Task: estimate the HSE06 result for the O_N-V_N associate in wurtzite gallium mononitride in P6_3mc (ground-state structure at each charge state q) (remark: not checked against measurements).
Answer: relaxation volume of the defect with charge 0 -1.3 Å^3, formation energy sensitivity to equibiaxial tensile strain in the (001) plane for the defect with charge 0, ∂E_form/∂ε 26 meV/%, rate of change of the formation energy with uniaxial-stress tensile strain along [100], q = 0, lowest value over orientations -37 meV/% and maximum ∂E_form/∂ε over orientations, uniaxial tension along [100] with lateral relaxation, charge state 0 100 meV/%

Q: What does r2SCAN give for the F_Si defect in TiSi2 (titanium disilicide) in Fddd (axes labelled so that c > b > a)?
A: The relaxation volume V_rel calculated with a supercell of 192 lattice sites is 2.3 Å^3, the shortest defect–Ti distance is 2.05 Å, the off-center displacement of the F defect atom is 0.55 Å and the Bader net charge of the fluorine atom forming the defect is -0.81 e.